Computed values

[GGA-PBEsol] perovskite SrTiO₃:Y,Al (4 Y_Sr + 4 Al_Ti per 8 f.u.), one SQS realization, zero-stress geometry, s.g. P1 (remark: not checked against measurements): lowest zone-center optical phonon (40-atom cell, no LO-TO splitting) = 72 cm-1, highest zone-center optical phonon (40-atom cell, no LO-TO splitting) = 785 cm-1
[GGA-PBEsol] rutile TiO2 with 1 Sc for Ti and 1 V for Ti in 8 formula units, lowest arrangement found, stress-free, space group P1 (remark: not checked against measurements): lowest zone-center optical phonon (24-atom cell, no LO-TO splitting) = 96 cm-1, highest zone-center optical phonon (24-atom cell, no LO-TO splitting) = 825 cm-1
[GGA-PBEsol] TiO₂ (rutile), (111) film at 50% of the full misfit strain on MoO₂, space group C2/c (remark: not checked against measurements): lowest zone-center optical phonon (24-atom cell, no LO-TO splitting) = 51 cm-1, highest zone-center optical phonon (24-atom cell, no LO-TO splitting) = 783 cm-1
[GGA-PBEsol] anatase TiO₂:Mg,H (1 Mg replacing Ti, 2 interstitial H, 16-formula-unit cell), lowest-energy configuration found, zero stress, space group P1 (remark: not checked against measurements): lowest zone-center optical phonon (50-atom cell, no LO-TO splitting) = 72 cm-1, highest zone-center optical phonon (50-atom cell, no LO-TO splitting) = 3334 cm-1